First-principles data

rev-vdW-DF2 run on dissociation of Zn(acac)* into Zn* and acac* on Ru(0001), acac: acetylacetonate (remark: this method puts whole depositions too far uphill) finished: ΔE_rxn (species adsorbed separately) = -0.33 eV
r2SCAN with semicore states run on amorphous InGaZnO4 (cooled at 270 K/ps), O atom (bonded to 2 In and 2 Zn at 1.94 to 2.18 Å), defect-free, quenched sample 6 (remark: such values missed their lab check; a learned potential made the glass) finished: C_Q (e²qQ/h) of ¹⁷O = 2.49 MHz
optB88-vdW//r2SCAN+rVV10 run on amorphous HfO2 with 6.7 OH/nm², reaction O-H* + HfCp2Cl2 → O-Hf(C5H5)2Cl* + HCl (HfCp2Cl2 = dichlorobis(cyclopentadienyl)hafnium) at a full inhibitor layer of bis(dimethylamino)dimethylsilane (bound by SiMe2(NMe2)2 + H* → SiC4H12N* + C2H7N; 1.7 per nm²), less one molecule per cell,, cell footprint 1.19 nm² (remark: not checked against measurements; from a constrained structure, not a true saddle; one patch of a glass that a learned potential made) finished: E_TS − E(separated reactants) = -0.05 eV, energy barrier with respect to the adsorbed state = 1.51 eV, E_TS(inhibited) − E_TS(uninhibited), each at its best site = 0.63 eV
rev-vdW-DF2//r2SCAN+rVV10 run on amorphous SiO2 with 4.1 OH/nm², diethyl sulfide adsorbed, cell footprint 1.45 nm² (remark: not checked against measurements; one patch of a glass that a learned potential made; the slab has a lower form) finished: energy of molecular adsorption, with negative values meaning bound = -0.97 eV
PW6B95-D3(BJ)//ωB97X-D3(BJ) run on the gas-phase reaction WF6 + Si(OH)(CH3)(OSiH3)2 → W(OSi(CH3)(OSiH3)2)F5 + HF, second reactant: a molecular model of a silanol beside a methyl; surface modeled: a low-k organosilicate (remark: not checked against measurements) finished: enthalpy change from reactants to products at 298 K = -30.2 kJ/mol
transition-state theory on RPBE//r2SCAN+rVV10 run on adatom-reconstructed clean Si(111)-2×2, reaction PH3(g) → PH2* + H* (dissociative adsorption; PH2 goes to the Si rest atom and H to the Si adatom) at an adatom and the nearest rest atom (bare Si and bare Si), cell cross-section 1.54 nm² parallel to the surface (remark: r2SCAN+rVV10 missed its lab check on barriers; the path was followed in a higher electronic state) finished: log10(rate/s⁻¹) per free site from the gas at 1 Torr, 400 °C = 0.2, log10(rate/s⁻¹) per free site from the gas at 1 Torr, 600 °C = 0.6, log10(rate/s⁻¹) per free site from the gas at 1 Torr, 800 °C = 0.9, log10(rate/s⁻¹) per free site from the gas at 1 Torr, 1000 °C = 1.1
r2SCAN+rVV10//rev-vdW-DF2 run on dissociation of adsorbed HCOOH to adsorbed HCO and OH on the Rh(111) surface with CH2CHCH2 preadsorbed at a coverage of 3.0 nm⁻², 1.01 nm² of surface per periodic cell (remark: the same calculation in rev-vdW-DF2 missed its lab check on clean surfaces' barriers; the slab's lower magnetic state isn't used) finished: forward barrier E_a,fwd, referenced to the adsorbed reactant = 0.15 eV, reverse barrier referenced to the products adsorbed separately = 0.56 eV, change in transition-state energy from the clean surface, with both energies relative to the gas = -0.11 eV
ωB97M-V without VV10//ωB97X-D3(BJ) run on gaseous AlH2(SiH3), name: dihydrido(silyl)aluminium finished: total dipole moment = 0.26 D
r2SCAN meta-GGA run on Ga2O3 in the amorphous state, O atom (bonded to 3 Ga at 1.80 to 2.08 Å), quenched structure 1, no defects (remark: such values missed their lab check; a learned potential made the glass) finished: C_Q (e²qQ/h) of ¹⁷O = -4.03 MHz, quadrupolar asymmetry = 0.76
a mean-field microkinetic model on r2SCAN+rVV10//rev-vdW-DF2 (worse than guessing on published processes) run on Ir deposition on an Ir(111) substrate by thermal ALD with sequential exposures to IrCl(CO)3 and then N2H4, doses: 10 Pa for 2 s then 100 Pa for 10 s, with 5 s purges (remark: this model missed its lab check; the model has no sink for the precursor's carbon, so any that stays limits growth) finished: T_low of the atomic layer deposition window, scanned from 50 to 400 °C = 125 °C
a mean-field microkinetic model on optB88-vdW//rev-vdW-DF2 (worse than guessing on published processes) run on thermal ALD of Mo on Mo(110) from Mo(PhEt)2, then O2, then H2, doses: 10 Pa for 2 s then 100 Pa for 10 s then 100 Pa for 10 s, with 5 s purges, PhEt: ethylbenzene (remark: this model missed its lab check; the model has no sink for the precursor's carbon, so any that stays limits growth; saturation is unsure, as dense layers rebuild the surface; self-limited growth) finished: net Mo loading per cycle at T = 400 °C = 0.98 atoms/nm²
transition-state theory on rev-vdW-DF2//r2SCAN+rVV10 run on amorphous Si3N4 with 4.3 NH2 and 4.3 NH per nm², reaction [C5H7O2]* + Ru(dmbd)(CO)3 → [C5H7O2]Ru(dmbd)(CO)2* + CO (Ru(dmbd)(CO)3 = tricarbonyl(2,3-dimethylbutadiene)ruthenium) at a full inhibitor layer of acetylacetone (enol) (bound by Hacac + NH2* → C5H7O2* + NH3; 3.4 per nm²), 1.16 nm² cell, gas at 10 Pa (remark: not checked against measurements; its edge-sharing tetrahedra may be unusually reactive; one patch of a glass that a learned potential made; the slab has a lower form; with estimated vibrations) finished: Arrhenius desorption energy E_des of the gaseous product, T = 250 °C = 0.19 eV, log10 k_des (k_des in s⁻¹) for the gaseous product at 250 °C = 10.8